CH(ad) + O(ad) → C(ad) + OH(ad) on (101̄5)-oriented Ru by rev-vdW-DF2 (remark: this method missed its lab check) -> ΔE‡ from the separately adsorbed reactants 1.18 eV
elementary step IrF₆* + Zn* → IrF₅* + ZnF* on Ir(111) by rev-vdW-DF2 (remark: this method missed its lab check; the top lies below the separated reactants or products) -> ΔE‡ from the separately adsorbed reactants -0.01 eV
the reaction acac* + NH3* → Hacac* + NH2* on Mo(110), Hacac: acetylacetone (enol), acac: acetylacetonate by optB88-vdW//rev-vdW-DF2 (remark: the same calculation in rev-vdW-DF2 missed its lab check; the barrier may be too low, as DFT didn't follow the whole path) -> ΔE‡ from the separately adsorbed reactants 1.13 eV
elementary step CH₂CHCCH₂* + O* → CH₂CCHCH* + OH* on Rh(111) by r2SCAN+rVV10//rev-vdW-DF2 (remark: the same calculation in rev-vdW-DF2 missed its lab check; the slab's lower magnetic state isn't used) -> ΔE‡ from the separately adsorbed reactants 1.45 eV